Simulation summary

When Rh3Zn4 (space group R-3, #148) is calculated with r2SCAN meta-GGA, the mass per unit volume is 10.14 g/cm^3, the signed distance to the hull of all other phases (positive above) is -14 meV/atom, the E_coh is 3.62 eV/atom and the N(EF) is 0.37 per eV per atom.

We ran r2SCAN+rVV10 on Li3Al3SbAsTe2Br2 (space group Pmm2, #25) and found that its mass per unit volume is 3.71 g/cm^3, its signed distance to the hull of all other phases (positive above) is 28 meV/atom and its E_coh is 3.46 eV/atom.

We ran r2SCAN meta-GGA on BaSrTh2Sc4Pt2Ge2N2 (space group Pmma) and found that its mass per unit volume is 7.65 g/cm^3, its signed distance to the hull of all other phases (positive above) is 33 meV/atom, its E_coh is 5.61 eV/atom and its N(EF) is 0.39 per eV per atom.

When Mn39Fe15GeB (space group P1, #1) is calculated with r2SCAN meta-GGA, the mass per unit volume is 7.06 g/cm^3, the signed distance to the hull of all other phases (positive above) is 120 meV/atom, the E_coh is 3.59 eV/atom and the N(EF) is 0.71 per eV per atom.

We ran r2SCAN meta-GGA on Ta19C20 (space group P4/m, #83) and found that its mass per unit volume is 13.83 g/cm^3, its E_coh is 8.36 eV/atom and its N(EF) is 0.248 per eV per atom.

When RbDySe2 (space group R-3m) is calculated with r2SCAN+rVV10, the mass per unit volume is 5.62 g/cm^3 and the signed distance to the hull of all other phases (positive above) is -192 meV/atom.

When Mg3Hf6N8 (space group P-3m1) is calculated with r2SCAN meta-GGA, the mass per unit volume is 10.19 g/cm^3, the signed distance to the hull of all other phases (positive above) is 78 meV/atom, the E_coh is 6.44 eV/atom and the N(EF) is 0.24 per eV per atom.

We ran r2SCAN+U on NbWO5 (space group C2/c, #15) and found that its mass per unit volume is 6.91 g/cm^3 and its signed distance to the hull of all other phases (positive above) is 32 meV/atom.

We ran r2SCAN meta-GGA on CoAs2 (space group Fm-3m, #225) and found that its mass per unit volume is 7.37 g/cm^3, its E_coh is 3.48 eV/atom and its N(EF) is 0.48 per eV per atom. Measurements on CoAs2 (deformed marcasite, P21/c) find a density of 7.479 g/cm³ (299 K).

When KLa2AgTe4 (space group P21/c, #14) is calculated with r2SCAN+rVV10, the mass per unit volume is 5.40 g/cm^3, the signed distance to the hull of all other phases (positive above) is 33 meV/atom and the E_coh is 4.26 eV/atom.

When Bi3Co3O11 (space group Pn-3, #201) is calculated with r2SCAN meta-GGA, the mass per unit volume is 9.05 g/cm^3, the signed distance to the hull of all other phases (positive above) is -10 meV/atom, the E_coh is 4.26 eV/atom and the N(EF) is 0.18 per eV per atom.

We ran r2SCAN meta-GGA on KCa6Bi2SeCl5 (space group I4mm, #107) and found that its mass per unit volume is 3.49 g/cm^3 and its E_coh is 3.77 eV/atom.

We ran r2SCAN+rVV10 on Cs3Al2H3F6 (space group P63/mmc, #194) and found that its mass per unit volume is 3.75 g/cm^3 and its E_coh is 4.09 eV/atom.

We ran r2SCAN+U on RbMoO(PO4)Cl (space group P4/nmm, #129) and found that its mass per unit volume is 3.43 g/cm^3 and its signed distance to the hull of all other phases (positive above) is -14 meV/atom.

We ran r2SCAN meta-GGA on Co8Ga (space group I4/mmm) and found that its mass per unit volume is 8.99 g/cm^3, its signed distance to the hull of all other phases (positive above) is 23 meV/atom, its E_coh is 4.54 eV/atom and its N(EF) is 0.59 per eV per atom.

We ran r2SCAN+U on Mg8Ta4O17 (space group C2, #5) (NM calculation) and found that its mass per unit volume is 6.15 g/cm^3.